{"formula": "Sr3AsP", "sg": "P2_1/c", "xc": "r2SCAN and r2SCAN+rVV10", "ε_s": 15.8}
{"formula": "BaO2", "sg": "C2/c", "measured": "BaO2 (C11, I4/mmm): static permittivity = 10.7 (at 2 MHz)", "xc": "r2SCAN meta-GGA", "ε_s": 15.7}